Simulation summary

## In$_6$Ga$_4$As$_5$P$_3$Sb$_2$ [#8]
DFT (r2SCAN) results
avg. distance from P to its 4 NNs: 2.497 Å
avg. distance from As to its 4 NNs: 2.581 Å

## In$_2$Al$_4$AsPSb$_4$ [#8]
hybrid DFT (HSE06) results
avg. distance from P to its 4 NNs: 2.544 Å
avg. distance from As to its 4 NNs: 2.611 Å

## In$_4$As$_3$PS$_8$Se$_8$ [#5]
DFT (r2SCAN) results
avg. distance from P to its 4 NNs: 2.129 Å
avg. distance from As to its 4 NNs: 2.254 Å

## Cu$_2$Ga$_6$As$_3$PTe$_4$ [#42]
hybrid DFT (HSE06) results
avg. distance from P to its 4 NNs: 2.411 Å

## Hg$_2$SnGeAs$_3$P [#1]
DFT (r2SCAN) results
avg. distance from P to its 4 NNs: 2.501 Å